Simulation summary

compound & space group & method & coefficient of linear thermal expansion parallel to c at 300 K (machine learning force field) [×10⁻⁶ K⁻¹] \\
\hline
La$_2$CeZr$_2$W$_3$N$_{12}$ & I4$_1$/acd & a learned potential, quasi-harmonic to first order, on a structure that the potential relaxed and DFT didn't & 5.7 \\
LaAlTeO$_6$ & P6$_3$22 & a learned potential, quasi-harmonic to first order, on a structure that the potential relaxed and DFT didn't & 3.1 \\